Computed values

At the rev-vdW-DF2 level, the reaction HfCpCl3* + SiH3* → HfCpCl2* + SiH3Cl* on Si-terminated HfSi(210) (axes b < c < a) shows a transition-state Hf–Cl bond length for the bond being broken of 4.52 Å, a TS Cl···Si distance (bond formation) of 2.71 Å, a transition-state imaginary-mode wavenumber with immobile slab atoms, sign dropped of 112 cm⁻¹, a net Bader charge of the adsorbate at the transition state of -1.14 e and an E_ZPE(TS) − E_ZPE(IS) of -0.04 eV.